second intermediate in the aqueous cleavage of the Si-O bond of Si(OH)3-OAs(OH)2 (a cluster model of arsenic-doped oxide) by HF with H3PO4, 3 further explicit waters, etchant at 1 mol/L, its parts already together, associative path; at this point: adduct by B3LYP-D4/C-PCM → Si-O distance (bond to the leaving group) 1.853 Å, Si-F distance (new bond) 1.708 Å, angle between the new bond and the bond to the leaving group 179 degrees
Ru growth on Ru(0001) by thermal ALD with Ru(hfac)2(CO)2 and HCHO pulses, in that order, doses: 10 Pa for 2 s then 100 Pa for 10 s, with 5 s purges, hfac: hexafluoroacetylacetonate by a mean-field microkinetic model on rev-vdW-DF2 (worse than guessing on published processes) (remark: this model missed its lab check; the model has no sink for the precursor's carbon, so any that stays limits growth; no growth of Ru, with solid C favoured; that may be false, as this functional puts deposition too far uphill) → net Ru growth per cycle (100 °C) 0.00 atoms/nm², net Ru growth per cycle (200 °C) 0.00 atoms/nm², net Ru growth per cycle (300 °C) 0.0073 atoms/nm², net Ru growth per cycle (400 °C) 0.018 atoms/nm²
decomposition of AlH(CH3)2* to Al(CH3)2* + H* over aluminum-terminated Al3Ti(110) with preadsorbed titanium (17.9 atoms/nm²), surface cell area 1.4 nm² by RPBE//rev-vdW-DF2 (remark: the surface itself rearranges; the program warned about an electronic state; no saddle, as the path falls straight to the products; a reactant or product has no intact minimum) → energy of the proposed path's top relative to the gas-phase reactant -2.95 eV
silver in Fm-3m, No. 225, fully relaxed (111)[-1-12] shear deformation by PBEsol → true shear stress (at 1.4% shear strain) 0.34 GPa, true shear stress (at 3.5% shear strain) 0.94 GPa, true shear stress (at 7% shear strain) 2.05 GPa, true shear stress (at 10.5% shear strain) 3.19 GPa
magnesium oxide, Pd-on-Mg substitution (PdMg), net magnetization 1 μB (q = +1), 2 μB (q = 0) by HISS (remark: such barriers missed their lab check, and real ones can be far lower) → classical capture barrier from the configuration-coordinate curves (electron capture at charge +1) 1.61 eV, Marcus capture barrier (electron capture at charge +1) 1.97 eV, Marcus capture barrier (hole capture at charge 0) 0.15 eV
pristine α-Al2O3(0001), band of the Hf-Cl stretch of Cl bonded to Hf (mixed with the motion of the slab's own bonds; 2 modes per cell) at the reacting site after the step HfCl4 → HfCl3* + Cl*, cell area 1.4 nm² by r2SCAN+rVV10 (remark: such values missed their lab check in r2SCAN+rVV10; other bonds also changed, which the equation doesn't show; the product may have lower forms; less sure, as it couples to atoms that were held) → harmonic wavenumber of the band's lowest mode 379 cm-1, harmonic wavenumber of the band's highest mode 399 cm-1, harmonic wavenumber (as seen by a field normal to the surface) 383 cm-1, harmonic wavenumber (as seen by a field parallel to the surface) 388 cm-1
amorphous gallium-zinc oxide (1:1 Ga:Zn), Zn atom (bonded to 3 O and 1 H; to 4 O without the defect; 1.66 Å from the defect) at an O vacancy with one H 4.0 Å away (charge -1; as H on metal; the missing O was bonded to 2 Ga and 2 Zn; the metals nearest to the vacant site are Ga at 1.3 Å, Zn at 1.8 Å, Zn at 2.1 Å, Zn at 3.2 Å and Zn at 3.4 Å) by LAK on r2SCAN geometries (remark: such values missed their lab check; a learned potential made the glass; metals trap two of the electrons) → quadrupole coupling C_Q of ⁶⁷Zn 25.7 MHz
Si on Hf's site near the interface of monoclinic HfO2(001) on amorphous SiO2, 0.4 Å into the monoclinic HfO2 from interface 2, at a site bonded to 7 O by HSE06 (remark: one site in one model; a metastable level; includes a wider rearrangement of the stack; involves a charge at which the stack's own anions bond to each other; this method missed its lab check) → transition level above valence band of monoclinic HfO2 (+2/+1) 1.60 eV, transition level below conduction band of monoclinic HfO2 (+2/+1) 4.08 eV, transition level above valence band of amorphous SiO2 (+2/+1) 2.21 eV, transition level below conduction band of amorphous SiO2 (+2/+1) 5.26 eV